compound & system & method & remark & log10 k$_b$ (s⁻¹ per site, unit coverages) at 300 °C \\
\hline
the reaction Si3H8* → SiH3SiH2* + SiH3* on Si-terminated CoSi2(111) precovered with 1.8 PF3 per nm² & 1.12 nm² cell & harmonic transition-state theory on RPBE//rev-vdW-DF2 & an adsorbed state may be short-lived & -6.8 \\
reaction Ni(tmeda)Cl2* + SiH3* → Ni(tmeda)Cl* + SiH3Cl* on Ni/Si-terminated NiSi(010) (axes b < a < c) & tmeda: tetramethylethylenediamine & harmonic transition-state theory on RPBE//rev-vdW-DF2 & the path may rise further; may include a sideways shift of the top layer, which this method favours; only an estimate, as no saddle converged & 6.1 \\
reaction TaCp2N* → TaCpN* + (Cp)* on N-terminated ε-TaN(10-11) & - & harmonic transition-state theory on r²SCAN+rVV10//rev-vdW-DF2 & the same calculation in rev-vdW-DF2 missed its lab check on barriers & 3.5 \\
reaction SiH3CH3* → CH3* + SiH3* on Si-terminated MnP-type RhSi(011) (axes b < a < c) precovered with 4.4 CH2CHCH2 per nm² & 1.58 nm² cell & harmonic transition-state theory on r²SCAN+rVV10//rev-vdW-DF2 & the same calculation in rev-vdW-DF2 missed its lab check on clean surfaces' barriers; the layer rearranges into a higher form than its reference, and a lower one may exist; the barrier may be too high, as the path starts above the reactants' lowest state & -26.4 \\
reaction Ru(Cp)* → Ru(cyclo[CCHCHCHCH])* + H* on Ru(10-11) & - & harmonic transition-state theory on r²SCAN+rVV10//rev-vdW-DF2 & the same calculation in rev-vdW-DF2 missed its lab check on barriers; an adsorbate's ring lies on the surface, and has nearly left its metal & 2.6 \\
reaction Al(CH3)(Cp)* → Al(CH3)* + (Cp)* on Al-terminated NiAl(100) & - & harmonic transition-state theory on RPBE//rev-vdW-DF2 & no saddle, as the path falls straight to the products & 0.0 \\
reaction Co(CH3CH(CH2)CH3)(tmeda)Cl* → Co(tmeda)Cl* + CH3CH(CH2)CH3* on Al/Co-terminated CoAl(110) & tmeda: tetramethylethylenediamine & harmonic transition-state theory on r²SCAN+rVV10//rev-vdW-DF2 & the same calculation in rev-vdW-DF2 missed its lab check on barriers; the energy of spin polarization is rev-vdW-DF2's; may be too high, as its change with spin is borrowed; no saddle was found on the path; the slab's lower magnetic state isn't used; further bonds break past the saddle & 5.9 \\
reaction NiCl* → Ni* + Cl* on Ni-terminated δ-Ni2Si(100) (axes b < a < c) precovered with 15.3 Si per nm² & 1.05 nm² cell & harmonic transition-state theory on optB88-vdW//rev-vdW-DF2 & the same calculation in rev-vdW-DF2 missed its lab check on clean surfaces' barriers; the barrier may be far too high, as the path may not begin at the reactant's lowest pose & 5.5 \\